transition-state theory on HSE06-D3(BJ)//r2SCAN+rVV10 gives the reaction O-GaEt(OH)* + H2O → O-Ga(OH)2* + C2H6 (co-reactant's ligand exchange; following O-H* + GaEt3 → O-GaEt2* + C2H6 and then O-GaEt2* + H2O → O-GaEt(OH)* + C2H6; the grafted Ga is bonded to one O and one OH of the surface) on SiO2(101) (α-cristobalite, 4.9 single silanols/nm²) (periodic cell with a 1.63 nm² cross section) (remark: r2SCAN+rVV10 missed its lab check on barriers; a higher saddle may lie on the way) a log_10 k(400 °C) for barrier crossing by the adsorbed reactant (k in s⁻¹) of -0.1.

transition-state theory on rev-vdW-DF2//r2SCAN+rVV10 predicts that the reaction B(C2H5)3(g) → B(C2H5)2* + C2H5* (dissociative adsorption; B(C2H5)2 goes to the In adatom and C2H5 to the In rest atom) at an adatom and the nearest rest atom (bare In and bare In) on clean InN(0001)-2×2 with In adatoms (1.30 nm² cell) (remark: r2SCAN+rVV10 missed its lab check on barriers; its electronic state is in doubt; the path was followed in a higher electronic state; the surface has already gained unpaired spins) has a base-10 logarithm of the rate constant (s⁻¹) at 400 °C, with the adsorbed state as the initial state of 4.7, a base-10 logarithm of the rate constant (s⁻¹) at 550 °C, with the adsorbed state as the initial state of 6.2 and a base-10 logarithm of the rate constant (s⁻¹) at 700 °C, with the adsorbed state as the initial state of 7.2.

transition-state theory on r2SCAN+rVV10 gives the etch step *TiF + *F → TiF2(g) (the Ti is an adatom, and takes F from the terrace) on Ti(0001) with 3.4×10¹⁴ cm⁻² F adsorbed on the terrace (lateral cell area of 1.19 nm²) (remark: not checked against measurements; r2SCAN+rVV10's magnetism here may be an artefact; the products lie above the transition state) a log10 of the rate constant for crossing the barrier (in s⁻¹) at 25 °C of 2.1, a log10 of the rate constant for crossing the barrier (in s⁻¹) at 250 °C of 6.8 and a log10 of the rate constant for crossing the barrier (in s⁻¹) at 600 °C of 9.3.

transition-state theory on RPBE//r2SCAN+rVV10 gives the reaction Cl* + H* → HCl(g) (recombinative desorption) at the two atoms of the upper terrace's last dimer (Ge-Cl and Ge-H) on otherwise clean, 2×1-reconstructed (001) face of silicon with rebonded steps of type SB (4.73 nm² slab cell) (remark: r2SCAN+rVV10 missed its lab check on barriers; a structure isn't fully relaxed; the saddle may be that of another motion; the steps were kept buckled, though a level form with spins is lower in some methods) a log10 of the rate constant in s⁻¹ at 400 °C of 3.2, a log10 of the rate constant in s⁻¹ at 600 °C of 5.9, a log10 of the rate constant in s⁻¹ at 800 °C of 7.5 and a log10 of the rate constant in s⁻¹ at 1000 °C of 8.6.

transition-state theory on HSE06-D3(BJ)//r2SCAN+rVV10 gives the etch step (*Ge)2(*GeF)GeF + H2O(g) + H2O(g) → (*Ge)2(*GeF)Ge(OH) + HF(g) + H2O(g) (H2O replacing F, with a second H2O as the proton's relay) on fluorine-passivated Ge(100)-2×1 surface with one fluorine atom on each dimer atom (periodic slab with a lateral area of 1.28 nm²) (remark: r2SCAN+rVV10 missed its lab check on barriers; the products lie above the transition state) a log10 of the forward rate constant (s⁻¹) at 25 °C, starting from the adsorbed reactant of 6.7, a log10 of the forward rate constant (s⁻¹) at 250 °C, starting from the adsorbed reactant of 8.9 and a log10 of the forward rate constant (s⁻¹) at 600 °C, starting from the adsorbed reactant of 9.9.

transition-state theory on r2SCAN+rVV10 predicts that the reaction O-H* + YCp3 → O-Y(C5H5)2* + CpH (first ligand exchange) on hydroxylated α-Al2O3(0001) surface bearing 15.3 bridging OH per nm² (periodic cell with a 1.37 nm² cross section) (remark: this method missed its lab check on barriers) has a log_10 k(100 °C) for barrier crossing by the adsorbed reactant (k in s⁻¹) of 0.4, a log_10 k(200 °C) for barrier crossing by the adsorbed reactant (k in s⁻¹) of 3.0, a log_10 k(300 °C) for barrier crossing by the adsorbed reactant (k in s⁻¹) of 4.7 and a log_10 k(400 °C) for barrier crossing by the adsorbed reactant (k in s⁻¹) of 5.9.

transition-state theory on rev-vdW-DF2//r2SCAN+rVV10 predicts that the reaction N-GaMe2* + N2H4 → N-GaMe(NHNH2)* + CH4 (co-reactant's ligand exchange; following N-H* + GaMe3 → N-GaMe2* + CH4; the grafted Ga is bonded to one N and one NH2 of the surface) on GaN(10-10) surface with one NH2 bonded to each topmost Ga atom and one H to each topmost N atom (periodic cell with a 0.99 nm² cross section) (remark: r2SCAN+rVV10 missed its lab check on barriers) has a log_10 k(100 °C) for barrier crossing by the adsorbed reactant (k in s⁻¹) of -10.2, a log_10 k(200 °C) for barrier crossing by the adsorbed reactant (k in s⁻¹) of -5.3, a log_10 k(300 °C) for barrier crossing by the adsorbed reactant (k in s⁻¹) of -2.1 and a log_10 k(400 °C) for barrier crossing by the adsorbed reactant (k in s⁻¹) of 0.2.

transition-state theory on RPBE//r2SCAN+rVV10 predicts that the reaction F* + SiF3* → SiF4 (ligand's removal by a reducing agent's fragment; following SiF4 → SiF3* + F*; the grafted Si is bonded to two Cu of the surface) on pristine Cu(111) surface (0.88 nm² slab cell) (remark: not checked against measurements) has a log10 of the rate constant in s⁻¹ at 100 °C of 8.0, a log10 of the rate constant in s⁻¹ at 200 °C of 8.9, a log10 of the rate constant in s⁻¹ at 300 °C of 9.5 and a log10 of the rate constant in s⁻¹ at 400 °C of 9.9.

transition-state theory on RPBE//r2SCAN+rVV10 gives the reaction NH3(g) → NH2* + H* (dissociative adsorption) at the two atoms of the upper terrace's last dimer (bare Si and bare Si) on clean Si(001)-2×1 with rebonded SB steps (4.73 nm² cell) (remark: r2SCAN+rVV10 missed its lab check on barriers; the steps were kept buckled, though a level form with spins is lower in some methods) a base-10 logarithm of the rate constant (s⁻¹) at 1000 °C, with the adsorbed state as the initial state of 9.3.

transition-state theory on rev-vdW-DF2//r2SCAN+rVV10 predicts that the reaction N-H* + Sb(NMe2)3 → N-Sb(NMe2)2* + HNMe2 (first ligand exchange) on β-Si3N4(0001), surface coverage 6.0 NH2 nm⁻² and 6.0 NH nm⁻² (1.50 nm² slab cell) (remark: r2SCAN+rVV10 missed its lab check on barriers) has a base-10 logarithm of the rate constant (s⁻¹) at 100 °C, with the adsorbed state as the initial state of 2.6, a base-10 logarithm of the rate constant (s⁻¹) at 200 °C, with the adsorbed state as the initial state of 4.6, a base-10 logarithm of the rate constant (s⁻¹) at 300 °C, with the adsorbed state as the initial state of 5.9 and a base-10 logarithm of the rate constant (s⁻¹) at 400 °C, with the adsorbed state as the initial state of 6.9.

transition-state theory on RPBE//r2SCAN+rVV10 gives the reaction O-Zr(C5H5)(NMe2)2* → O-ZrH(C5H5)(NMe2)* + MeN=CH2 (β-hydride elimination; following O-H* + ZrCp(NMe2)3 → O-Zr(C5H5)(NMe2)2* + HNMe2; the grafted Zr is bonded to two O of the surface) on hydroxylated m-ZrO2(-111), OH_br density = 4.5 nm⁻² (br = bridging) (1.33 nm² slab cell) (remark: not checked against measurements; a lower path may exist; the saddle may be that of another motion) a log10 of the rate constant in s⁻¹ at 100 °C of -10.3, a log10 of the rate constant in s⁻¹ at 200 °C of -5.3, a log10 of the rate constant in s⁻¹ at 300 °C of -1.9 and a log10 of the rate constant in s⁻¹ at 400 °C of 0.4.

transition-state theory on HSE06-D3(BJ)//r2SCAN+rVV10 predicts that the reaction GaMe3 → GaMe2* + Me* (dissociative adsorption) on clean w-ZnO(10-10) (1.34 nm² slab cell) (remark: r2SCAN+rVV10 missed its lab check on barriers; a lower path may exist) has a base-10 logarithm of the rate constant (s⁻¹) at 100 °C, with the adsorbed state as the initial state of 4.5, a base-10 logarithm of the rate constant (s⁻¹) at 200 °C, with the adsorbed state as the initial state of 6.2, a base-10 logarithm of the rate constant (s⁻¹) at 300 °C, with the adsorbed state as the initial state of 7.3 and a base-10 logarithm of the rate constant (s⁻¹) at 400 °C, with the adsorbed state as the initial state of 8.1.